Simulation summary

ωB97X-D3(BJ) predicts that an intermediate species in the vapor-phase ligand exchange of MoO2Br2 with Al(CH3)2Cl producing MoO2BrCl and Al(CH3)2Br (singlet, with both the old and the new bonds) has a Mo-Br distance (bond that the reaction breaks) of 2.60 Å, a Mo-Br Mayer bond order (bond that the reaction breaks) of 0.68, a Al-Cl distance (bond that the reaction breaks) of 2.28 Å, a Al-Cl Mayer bond order (bond that the reaction breaks) of 0.60, a Mo-Cl distance (bond that the reaction forms) of 2.54 Å and a Mo-Cl Mayer bond order (bond that the reaction forms) of 0.58.

rev-vdW-DF2 gives the reaction CCN* → C2* + N* on Rh(211) (remark: not checked against measurements) a reaction energy (each species adsorbed separately) of -0.60 eV.

LC-ωPBE-D3(BJ)/SMD//B3LYP-D4 with no outer waters predicts that the aqueous conversion of [Ni(OH)(H2O)5]²⁺ (octahedral, quartet) to [Ni(OH)(H2O)5]²⁺ (octahedral, doublet) (remark: not checked against measurements; a ligand is largely a radical, so the oxidation state is only formal) has a standard Gibbs energy change at 25 °C of 15.0 kJ/mol.

r2SCAN+rVV10 gives a 3-atom Mo cluster on β-Si3N4(0001) with 6.0 Si-H and 6.0 NH per nm² (lowest form found, including any reaction with the surface) (remark: it reacts with the surface, and a lower structure may well be missing) a shortest Mo-Mo distance within the cluster of 2.36 Å, a shortest distance to a surface H atom of 1.84 Å, a net Bader charge on the cluster of 2.21 e, a net Hirshfeld spin moment on the cluster of 1.8 μB and an adhesion energy against the free cluster frozen in this shape (positive if bound) of 6.21 eV.

r²SCAN gives an O atom (bonded to 1 Ga and 2 Zn; 1.73 Å from the defect) at interstitial H (charge -1; as a hydroxyl; nearest metals Zn at 2.5 Å, Zn at 2.5 Å, Zn at 2.5 Å, Zn at 2.6 Å and Zn at 3.1 Å) in a-InGaZnO (In:Ga:Zn = 1:1:4) (remark: such values missed their lab check; a learned potential made the glass; metals trap two of the electrons, and in HSE06 such forms are almost never as stable as charge +1) a quadrupole coupling C_Q of ¹⁷O of 2.38 MHz and a field-gradient asymmetry η of 0.14.

r2SCAN on r2SCAN+rVV10 geometries predicts that a C atom (bonded to 3 F and C; one of 2 alike) of intact adsorbed hexafluoroacetylacetone (enol) on clean (-111) face of HfO2 in the monoclinic phase (coverage 0.76 per nm²) (remark: at best metastable, as a reacted form is lower) has a Bader charge of C (ground state) of 1.85 e, a Bader charge of C (with the core hole, counting its charge) of 0.92 e and an adsorbate's gain of Bader electrons with the core hole (which overstates the charge transfer) of 0.18.

harmonic transition-state theory on r2SCAN+rVV10//rev-vdW-DF2 gives the elementary step SiI4* + * → SiI3* + I* on TaSi2(10-12) with Si termination (remark: the same calculation in rev-vdW-DF2 missed its lab check on barriers; it probably has a faster way to split) a log10 of the forward rate constant in s⁻¹ (200 °C) of 11.5, a log10 of the forward rate constant in s⁻¹ (300 °C) of 11.7, a log10 of the forward rate constant in s⁻¹ (400 °C) of 11.8 and a log10 of the reaction probability per collision from the gas (300 °C) of 0.0.

rev-vdW-DF2 predicts that CH4 dissociation to CH3 + H on Ir(111) with 7.8 preadsorbed CH3 per nm² (1.03 nm² cell) (remark: not checked against measurements) has a reaction energy (each species adsorbed separately) of 1.11 eV.

PBE0-D3(BJ)//ωB97X-D3(BJ) gives dissociative ionization of gaseous CuCl(C2H4) by electron impact to give CuCl + C2H4⁺ + 2 e⁻ (remark: not checked against measurements) a thermochemical threshold energy at 0 K of 11.91 eV.

r²SCAN gives an interface-adjacent O vacancy in the Al2O3/In0.5Ga0.5As(001) heterostructure with a cation-terminated In0.5Ga0.5As surface (0.8 Å into the amorphous Al2O3 from interface 2, the lower cation-terminated (001) face of In0.5Ga0.5As against Al2O3, at a site bonded to 1 Al + 1 Ga + 1 In) (remark: one site in one model; includes a wider rearrangement of the stack; the same calculation in HSE06 missed its lab check) an effective correlation energy U (charge 0) of 1.18 eV and an effective correlation energy U (charge -1) of 0.02 eV.

r²SCAN gives a silicon vacancy (V_Si) in zirconium(IV) silicate (ZrSiO4) (I41/amd) (in its lowest form at each charge) (remark: a doubtful state; the supercell may bias an open shell's anisotropy; not checked against measurements) a slope of the formation energy with tensile biaxial strain in the (001) plane (charge -1, Fermi level at the valence band top) of -105 meV/%, a slope of the formation energy with tensile strain under uniaxial stress along [100] (charge -1, Fermi level at the valence band top, minimum over orientations) of -55 meV/% and a slope of the formation energy with tensile strain under uniaxial stress along [100] (charge -1, Fermi level at the valence band top, maximum over orientations) of -45 meV/%.

LAK with a full core hole on r2SCAN geometries predicts that the mean spectrum of 8 random O atoms in a-InGaZnO (In:Ga:Zn = 3:1:2) (defect-free, quenched sample 2, 1 eV broadening, energy scale calibrated to ZnO's measured peak) (remark: such values missed their lab check; a learned potential made the glass) has an onset of the O K-edge absorption (where the cross-section reaches 0.25 Mb) of 531.89 eV, a centroid of the O K-edge absorption (over 528 to 548 eV) of 538.42 eV, a peak energy of the O K-edge absorption (1st of 2 peaks) of 534.2 eV and a peak energy of the O K-edge absorption (2nd of 2 peaks) of 536.9 eV.

PBE0-D3(BJ)/SMD//B3LYP-D4 gives the titanium silicate model compound Si(OH)3-OTi(OH)3 undergoing Si–O cleavage by H3PO4 in aqueous medium (3 further explicit waters, etchant at 1 mol/L, associative path) (remark: this method missed its lab check; a lower path may exist; the metal has fewer neighbors than in many solids, so may react far more easily than its film; the metal may hold too few waters; forms with a further bridge, which can be much lower, were left out) a Gibbs energy barrier at 25 °C (largest rise from the reactants or any minimum reached first) of 69.7 kJ/mol and a log10 of the Eyring rate per bond in s⁻¹ (25 °C, 1 mol/L of etchant) of 0.6.

RPBE predicts that the Σ29 (730)[001] symmetric tilt grain boundary in rock-salt TiN (remark: not checked against measurements) has a work of separation of 1.42 J/m².

r²SCAN gives Mn substituting for W at the coincidence interface of tetragonal WSi2(110) with Ti-terminated TiN(111) (one solute atom per 0.71 nm², matched at 4:9 surface cells, rotated by 0.2°, TiN strained by 1.2% and 0.4%) (remark: this method missed its lab check; an idealized interface, with no sites tried inside the TiN; the conductor would break within itself first) a Rice-Wang change in the work of separation per solute atom (negative if embrittling) (solute on the WSi2 fracture surface) of -0.66 eV and a change in the work of separation per area (solute on the WSi2 fracture surface) of -0.15 J/m².

transition-state theory on ωB97M(2)//PBE0-D3(BJ) gives the gas-phase reaction Ba(NEtMe)2 → BaH(NEtMe) + MeN=CHMe (remark: not checked against measurements; the saddle lies below the separated products) a log10 of the high-pressure rate constant in s⁻¹ (200 °C) of 2.1, a log10 of the high-pressure rate constant in s⁻¹ (300 °C) of 4.9 and a log10 of the high-pressure rate constant in s⁻¹ (400 °C) of 6.3.